{"compound": "am-InGaZnO4", "system": "Zn atom (neighbours O at 1.86, 1.92 and 2.14 Å; H at 1.70 Å; nearest metal In at 2.97 Å; 1.7 Å from the defect) at an O vacancy holding one H (charge +1; as H on metal; the missing O was bonded to 1 In and 3 Zn; nearest metals Zn at 1.8 Å, Zn at 2.0 Å, In at 2.2 Å, Zn at 2.6 Å and Ga at 3.3 Å)", "method": "LAK on r2SCAN geometries", "remark": "such values missed their lab check; a learned potential made the glass", "quadrupole coupling C_Q of ⁶⁷Zn [MHz]": 28.9, "field-gradient asymmetry η": 0.34}